Computed values

orthorhombic ScTaCo₂Bi₂ [Pmn2₁, No. 31] by DFT (r2SCAN) -> field gradient Vzz (Sc) 1.13 ×10²¹ V/m², field gradient's asymmetry (Sc) 0.08, quadrupole coupling size (Sc) 6.00 MHz, highest NQR line (Sc) 1.28 MHz, field gradient Vzz (Ta) -3.14 ×10²¹ V/m², field gradient's asymmetry (Ta) 0.46
orthorhombic Ba₂YScTe₅ [Cmc2₁, No. 36] by r2SCAN+rVV10 -> mean electron effective mass 0.47 m_e
trigonal SrSbAsO₆ [P312, No. 149] by DFT (r2SCAN) -> energy above hull 17 meV/atom, cohesive energy 4.69 eV/atom, density 5.19 g/cm³, formation energy with spin-orbit coupling -1.985 eV/atom
triclinic Ca₆Al₃Si₈N₁₈ [P1, No. 1] by DFT (r2SCAN) -> bulk modulus 164 GPa
orthorhombic CeTiAsO₂ [Cmcm, No. 63] by DFT (r2SCAN) -> volume 15 Å³/atom
rhombohedral CsAcO₂ [R-3m, No. 166] by DFT (r2SCAN) -> formation energy -2.7 eV/atom
Mg4Pt5Sn6 [R3m] by DFT (r2SCAN) -> permittivity at 633 nm (ε1) -9.9, permittivity at 633 nm (ε2) 7.0
Sc6C2Sb3 [I4/mmm] by DFT (r2SCAN) -> plasma frequency 1.78 eV, rms Fermi velocity 2.62 ×10⁵ m/s, resistivity times mean free path 45.4 ×10⁻¹⁶ Ω m², lowest plasma frequency 0.73 eV, highest plasma frequency 2.11 eV, resistivity times mean free path along best axis 32.6 ×10⁻¹⁶ Ω m²
orthorhombic BaCaCuGe₃ [Fmmm, No. 69] by DFT (r2SCAN) -> resistivity times mean free path along worst axis 112 ×10⁻¹⁶ Ω m²
cubic La₂₁Mn₈Si₇C₁₂ [Fm-3m, No. 225] by DFT (r2SCAN) -> mean Bader basin volume (La) 24.1 Å³, mean Bader basin volume (Mn) 12.8 Å³, mean Bader basin volume (Si) 38.7 Å³, mean Bader basin volume (C) 15.1 Å³
tetragonal NaUPd₆ [P4/mmm, No. 123] by DFT (r2SCAN) -> mean Bader basin volume (Na) 7.4 Å³, mean Bader basin volume (U) 17.3 Å³, mean Bader basin volume (Pd) 18.2 Å³
monoclinic Na₂DyHoS₄ [P2/m, No. 10] by DFT (r2SCAN) -> electron density of states mass 1.3 m_e, effective density of conduction states at 300 K 3.6e+19 per cm³, distance to the next conduction band 0.01 eV, hole mass 1.0 m_e, hole density of states mass 2.0 m_e, effective density of valence states at 300 K 7e+19 per cm³
hexagonal Tb₆FeSb₂ [P-62m, No. 189], 121Sb Mössbauer parameters by r2SCAN+rVV10 -> isomer shift against InSb (Sb) 1.73 mm/s, quadrupole coupling (Sb) 0.88 mm/s, field gradient Vzz (Sb) -2.01 ×10²¹ V/m², field gradient's asymmetry (Sb) 0.00
rhombohedral Sb₈Se₉ [R-3m, No. 166] by r2SCAN+rVV10 -> interband ε2 (3 eV) 26, interband ε2 (5 eV) 4.2
orthorhombic Sr₂Ni₂Ag [Immm, No. 71] by DFT (r2SCAN) -> electrons per atom (filled shells, Ni 3d) 9.1, band centre from the Fermi level (filled shells, Ni 3d) -1.28 eV, electrons per atom (filled shells, Ag 4d) 9.9, band centre from the Fermi level (filled shells, Ag 4d) -5.07 eV
CaLa2Mg9 [R-3m] by DFT (r2SCAN) -> bulk modulus 35 GPa
rhombohedral Sc₄Ir₂Si [R-3m, No. 166] by DFT (r2SCAN) -> resistivity times mean free path along worst axis 29.1 ×10⁻¹⁶ Ω m²
hexagonal CeNi₂Zn [P6₃/mmc, No. 194] by DFT (r2SCAN) -> nearest neighbours (Ni–Zn) 2.49 Å, nearest neighbours (Ce–Ni) 2.86 Å, nearest neighbours (Ce–Zn) 2.97 Å
CsK2LiI4 [Cmcm] by r2SCAN+rVV10 -> quadrupole coupling size (K) 0.579 MHz, highest NQR line (K) 0.292 MHz, field gradient Vzz (Li) -0.023 ×10²¹ V/m², field gradient's asymmetry (Li) 0.10, quadrupole coupling size (Li) 0.022 MHz, highest NQR line (Li) 0.011 MHz
trigonal Zr₃Co₈Ga [P3m1, No. 156] by DFT (r2SCAN) -> electrons per atom (filled shells, Ga 4p) 2.7, band centre from the Fermi level (filled shells, Ga 4p) -3.53 eV
tetragonal ordered LaCu₂As₀.₅P₁.₅ [P-4m2, No. 115] by DFT (r2SCAN) -> electrons per atom (filled shells, La 5d) 2.2, electrons per atom (filled shells, La 4f) 0.3, band centre from the Fermi level (filled shells, La 4f) -2.33 eV, electrons per atom (filled shells, Cu 3d) 9.7, band centre from the Fermi level (filled shells, Cu 3d) -3.93 eV, electrons per atom (filled shells, As 4s) 1.6
cubic Mg₂RhPt [Fm-3m, No. 225] by DFT (r2SCAN) (remark: metallic, and in good metals electrons carry most of the heat) -> bulk over shear modulus 1.96, longitudinal sound speed 4.86 km/s, transverse sound speed 2.68 km/s, mean sound speed 2.98 km/s, Debye temperature 360 K, minimum lattice thermal conductivity 0.94 W/(m K)
orthorhombic V₁₂CrSi₃ [Pmmm, No. 47] by DFT (r2SCAN) -> nearest neighbours (V–V) 2.27 Å, nearest neighbours (V–Cr) 2.60 Å, nearest neighbours (V–Si) 2.61 Å
rhombohedral La₂ZnMnO₆ [R-3, No. 148] by r2SCAN+U -> formation energy -2.9 eV/atom
KSrUCl6 [P-31c] by r2SCAN+U -> formation energy -2.4 eV/atom
Li2NiCr(PO4)2 [P21/m] by r2SCAN+U -> calculated least direct gap 1.42 eV
monoclinic Rb₂Tm₂NpS₆ [C2/m, No. 12] by r2SCAN+rVV10 (remark: 4f levels left out) -> energy above hull 0.0 meV/atom, density 4.95 g/cm³, net moment without 4f moments 0.00 μB per formula unit
Cu2VO4(OH) [P212121] by r2SCAN+U -> nearest neighbours (O–H) 0.97 Å, nearest neighbours (V–O) 1.66 Å, nearest neighbours (Cu–O) 1.88 Å
monoclinic TlGaGeF₆ [C2, No. 5] by DFT (r2SCAN) -> hole density of states mass 16 m_e, effective density of valence states at 300 K 1.6e+21 per cm³, distance to the next valence band 0.62 eV
orthorhombic ZrPd₂Cu [Pmmn, No. 59] by DFT (r2SCAN) -> interband ε2 (3 eV) 18, interband ε2 (5 eV) 10
cubic Th₆Mn₂₃ [Fm-3m, No. 225] by DFT (r2SCAN) -> unscreened plasma energy of free electrons 2.10 eV, lowest plasmon 13.94 eV, plasmonic quality −ε1/ε2 at 633 nm 0.21, sunlight absorbed by an opaque piece 39 %, daylight through a 10 nm film 21 %, mean interband ε2 from 800 to 2500 nm 49
orthorhombic LaRh₂Ga₃ [Cmcm, No. 63] by DFT (r2SCAN) -> volume 18 Å³/atom